Computed values

Q: What does GW (G₀W₀@HSE06) give for KBa2SbO5 [Immm]?
A: The calculated band gap is 4.91 eV.

Q: What does AM05+U give for tetragonal ordered Cd$_{0.8}$Zn$_{0.2}$S$_{0.8}$Te$_{0.2}$ [I$\bar{4}$m2, no. 119]?
A: The hole mass (harmonic mean over directions) is 0.539 m_e.

Q: What does GGA-PBEsol give for ZnAlAsO [Pca21]?
A: The hole mass (harmonic mean over directions) is 0.642 m_e, the shear modulus (Hill average) is 34.25 GPa, the Young's modulus (Hill average) is 90.63 GPa, the Poisson's ratio (Hill average) is 0.323 and the longitudinal speed of sound in a polycrystal is 5.292 km/s.

Q: What does rVV10 give for monoclinic CNbS$_2$Ta [C2/m, no. 12] (remark: without LO-TO splitting)?
A: The highest zone-center phonon frequency is 586 cm-1.

Q: What does PBEsol+D3(BJ) give for tetragonal ordered Si$_{0.5}$Ge$_{0.1}$Sn$_{0.4}$ [I$\bar{4}$m2, no. 119]?
A: The elastic Debye temperature is 336.1 K.

Q: What does DD-RSH-CAM give for orthorhombic FHO [P2$_1$2$_1$2$_1$, no. 19] (at 1 GPa)?
A: The calculated smallest direct gap is 11.86 eV.

Q: What does r²SCAN give for tetragonal Na$_3$Se$_4$Ta [I$\bar{4}$2m, no. 121]?
A: The formation energy is -1.14 eV/atom.

Task: estimate the GGA-PBEsol result for tetragonal BeCd$_2$Te$_4$Zn [I$\bar{4}$, no. 82] (remark: without LO-TO splitting).
Answer: highest zone-center phonon frequency 438 cm-1

Task: estimate the WC result for orthorhombic Pd$_3$Ti$_2$Zn$_6$Zr [Imm2, no. 44].
Answer: calculated band gap 0.00 eV

Task: estimate the HSE result for RaSr2S3 [P-3m1].
Answer: volume 30.1 Å³/atom

Q: What does HSE12s give for hexagonal Al$_3$RhSn$_2$Y$_3$ [P$\bar{6}$2m, no. 189] (remark: without LO-TO splitting)?
A: The highest zone-center phonon frequency is 335 cm-1.

Q: What does HSE give for hexagonal Co$_2$Ir$_3$Ti$_3$ [P$\bar{6}$2m, no. 189] (remark: doubtful)?
A: The density of states within about 0.2 eV of the Fermi level is 0.547 states/eV per atom.